Computed values

compound & method & remark & adsorption energy from the free atom, once it has entered or rearranged the surface [eV] \\
\hline
single Ta atom adsorbed on Al(100) & r2SCAN+rVV10 & this method missed its lab check on metal adatoms; a lower site may have been missed; probably depends on the cell's size; one such structure, met by chance & -7.752 \\